Computed values

Task: estimate the transition-state theory on optB88-vdW//r2SCAN+rVV10 result for MoO2Br2 adsorbed on amorphous Ta2O5 film surface with an areal OH density of 4.7/nm² (supercell area 1.27 nm², p_gas = 10 Pa) (remark: not checked against measurements; includes a surface proton's move; one patch of a glass that a learned potential made; the slab has a lower form).
Answer: lg θeq for molecular adsorption at 250 °C, with no reactions considered -1.2

Task: estimate the r2SCAN+rVV10//rev-vdW-DF2 result for HCHO(ads) on Al3Ti(110) with Al termination (remark: the same calculation in rev-vdW-DF2 missed its lab check).
Answer: adsorption energy (negative values indicate binding) -1.69 eV and formation energy taking CH4(g), H2O(g) and H2(g) as reference states 0.92 eV

Q: What does transition-state theory on rev-vdW-DF2//r2SCAN+rVV10 give for the reaction MoO2Cl2 → MoOCl2* + O* at a full inhibitor layer of pyridine (bound by pyridine → C5H4N* + H*; 3.8 per nm²) on clean C54-TiSi2(001) (supercell area 1.57 nm², p_gas = 10 Pa) (remark: not checked against measurements; a lower path may exist; from a constrained structure, not a true saddle; the rate leaves out the wait in a deeper state, so may be far too fast; the slab has a lower form; the top may be a constrained point on the way into the layer; with estimated vibrations)?
A: The log10 of the reverse rate constant in s⁻¹ at 400 °C is 5.3.

Q: What does optB88-vdW//rev-vdW-DF2 give for SiCl2N(C(CH3)(NCH(CH3)2))(CH(CH3)2)* → iPr-amd* + SiCl2* on the Si-terminated CoSi2(111) surface (iPr-amd: N,N'-diisopropylacetamidinate) (remark: not checked against measurements)?
A: The energy change of the surface reaction, each species adsorbed on its own is 0.19 eV.

Task: estimate the r2SCAN-D4/SMD//B3LYP-D4 with no outer waters and a literature proton hydration energy result for the aqueous equilibrium [GeCl3(OH)2]⁻ + Cl⁻ + H⁺ ⇌ [GeCl4(OH)(H2O)]⁻ (remark: not checked against measurements, and ωB97M-V/SMD's mean absolute error on binding constants is 8.1 log units).
Answer: decadic logarithm of Keq at 25 °C -0.8

Task: estimate the ωB97X-D3(BJ) result for gaseous InH2Cl (name: chlorodihydridoindium).
Answer: distance from the indium centre to a ligand hydrogen atom 1.700 Å, distance between In and Cl 2.334 Å, Cl–In–H angle 113 deg and H–In–H angle 134 deg

Q: What does rev-vdW-DF2 give for the reaction CH3CN* → CH2CN* + H* on Ni/Si-terminated NiSi(111)?
A: The C-H bond length in the transition state (breaking bond) is 1.59 Å, the ν_imag of the transition state (magnitude, slab frozen) is 1016 cm^-1, the net QTAIM charge on the adsorbate in the transition state is -2.10 e and the change in forward activation energy on including zero-point energy is -0.15 eV.

Task: estimate the LC-ωPBE-D3(BJ)/SMD//B3LYP-D4 with no outer waters result for the aqueous conversion of [Ba(H2O)9]²⁺ (capped square antiprismatic, singlet) to [Ba(H2O)7]²⁺ (capped trigonal prismatic, singlet) (any H2O consumed or released counted as liquid water) (remark: not checked against measurements).
Answer: standard Gibbs energy difference (products − reactants) at 25 °C -6.2 kJ mol⁻¹

Task: estimate the LAK on r2SCAN geometries result for a metal with a share of the trapped electrons at an O vacancy holding one H (charge -1; with two electrons trapped on metals) in amorphous In-Ga-Zn oxide (In:Ga:Zn = 2:3:1) (remark: such values missed their lab check; a learned potential made the glass; most sites may ionize in a larger cell; most sites are probably less stable than at charge +1).
Answer: mean absolute ⁷¹Ga NQCC (C_Q) across 5 sites where that atom is Ga 23.8 MHz, lowest gallium-71 quadrupolar coupling magnitude C_Q across 5 sites where the atom is gallium 17.2 MHz, highest gallium-71 quadrupolar coupling magnitude C_Q across 5 sites where the atom is gallium 30.0 MHz and standard deviation (1σ) of the magnitude of the ⁷¹Ga quadrupolar coupling constant C_Q over 5 sites where that atom is Ga 5.3 MHz

Task: estimate the r2SCAN+rVV10//rev-vdW-DF2 result for the reaction Rh(hfac)(CO)2(g) + 7/4 O2(g) → Rh(s) + 5/2 CF2O(g) + 1/2 CO2(g) + 4 CO(g) + HF(g) (hfac: hexafluoroacetylacetonate) (remark: this method missed its lab check, putting depositions too far uphill).
Answer: ΔE_elec of reaction -3.16 eV, free energy of reaction, ΔGr, at 200 °C and a partial pressure of 1 bar for each gas -7.46 eV, free energy of reaction, ΔGr, at 300 °C and a partial pressure of 1 bar for each gas -8.28 eV and free energy of reaction, ΔGr, at 400 °C and a partial pressure of 1 bar for each gas -9.10 eV

Q: What does r²SCAN give for interstitial hydrogen in amorphous indium gallium zinc oxide (In:Ga:Zn = 1:3:2) (remark: a learned potential made the glass; not checked against measurements; the RPA puts such levels lower in energy; some of its traps are shallow in r2SCAN, and may ionise in a larger cell)?
A: The σ[ε(+1/-1)] over samples, each charge at its lowest-energy site is 0.20 eV.

Task: estimate the r²SCAN result for Si-vacancy-assisted migration of Si-site Sb in diamond cubic Si [No. 227] (path: the lowest for long-range travel, charge +1) (remark: a rival form or path lies close; this method missed its lab check).
Answer: lowest principal value of the elastic dipole difference, saddle point minus orientation-averaged ground state (positive = expansive) -5.6 eV, middle principal value of the elastic dipole difference between the transition state and the orientational average of the ground state, positive for expansion 3.3 eV and largest eigenvalue of ΔPij = Pij(saddle) − ⟨Pij(ground state)⟩ averaged over orientations (positive for lattice expansion) 5.6 eV

Q: What does r2SCAN-D4//ωB97X-D3(BJ) give for AlH3(NH3) → AlH2(NH3) + H (gas phase) (remark: not checked against measurements)?
A: The energy required to break the bond at T = 0 K is 3.56 eV.

Task: estimate the B2GP-PLYP-D3(BJ)//ωB97X-D3(BJ) result for gaseous WH2Cl2 (name: dichlorodihydridotungsten) (remark: the singlet is spin-contaminated, so the true gap is probably about twice this).
Answer: ΔE_elec(singlet − triplet) 0.28 eV

Q: What does ωB97M-V//ωB97X-D3(BJ) give for gaseous In(SiCl3)Cl2 (name: dichloro(trichlorosilyl)indium) (remark: not checked against measurements)?
A: The IE_v is 10.40 eV, the adiabatic ionization energy is 9.61 eV, the vertical electron affinity is 1.06 eV, the AEA is 2.40 eV and the negative-ion vertical detachment energy is 3.42 eV.

Q: What does r²SCAN give for a threefold-coordinated C atom (Si_3≡C•) near the interface of SiO2 on polar 4H-SiC faces (0.8 Å into the 4H-SiC from interface 2, the C face, (000-1), of 4H-SiC against SiO2, total charge 0, reaction: C• + H2O → C-OH + H) (remark: one path at one site in one model; the released atom ends up bonded, not free; an end point may not be fully relaxed; not checked against measurements)?
A: The ETS − EFS is 0.81 eV.